Calculated properties

* HNMe2 adsorbed on amorphous SiO2 with 2.1 OSiMe3 and 2.1 OH per nm², coverage 0.69 per nm², intact: r2SCAN+rVV10 (remark: distant slab atoms move, so it may depend on the cell's size; one small patch, and a learned potential made the glass; the surface is metastable, as it has a lower form) net Bader charge of the adsorbate 0.10 e, adsorbate-induced shift of the vacuum level -0.31 eV